With r²SCAN+rVV10, we obtain for Cs2Sc2HfS6 (C2/m) a calculated E_gap of 1.95 eV.
Calculations on La2TiPd3Ge4 (P-4m2) with r2SCAN yield a calculated E_gap of 0.00 eV.
Calculations on Tl2NpO4 (I4/mmm, no. 139) with HSE06 yield a calculated E_gap of 2.80 eV.
Calculations on YbCo2Si2 (I4/mmm, no. 139) with HSE06 yield a calculated E_gap of 0.00 eV.
Calculations on CdIBr2 (P-1, no. 2) with HSE06 yield a calculated E_gap of 1.81 eV.
Calculations on Sr3ZnO4 (Cmmm) with GW (G0W0 from r²SCAN) yield a calculated E_gap of 4.02 eV.
Calculations on NaCa3Sb2H (Immm, no. 71) with HSE06 yield a calculated E_gap of 1.55 eV.
With HSE06, we obtain for TlCeI4 (C2/m) a calculated E_gap of 2.63 eV.
With HSE06, we obtain for ordered Cs1.5K0.5ZnH4 (P-3m1, no. 164) a calculated E_gap of 4.74 eV.
With HSE06, we obtain for C17H15NO (P-1, no. 2) a calculated E_gap of 3.79 eV.
Calculations on Ra4CaCu2O6(CO3) (Amm2, no. 38) with r2SCAN (remark: Its Cu is formally divalent, but has no moment here. Opposed spins weren't tried, and may lie lower and have a far wider gap, so this state and its values may be false) yield a calculated E_gap of 0.45 eV.
Calculations on NaSO2 (P2/c, no. 13) with HSE06 yield a calculated E_gap of 3.46 eV.
Calculations on manganese aluminate spinel (Fd-3m, no. 227) with GW (G0W0 from r²SCAN) yield a calculated E_gap of 5.28 eV.
With r2SCAN, we obtain for SrPdIn (C2/m, no. 12) a calculated E_gap of 0.00 eV.
Calculations on Fe2IrO6 (P4_2/mnm, no. 136) with HSE06 yield a calculated E_gap of 0.62 eV.
With HSE06, we obtain for Cs2K3TlBr6 (C2/m, no. 12) a calculated E_gap of 4.76 eV.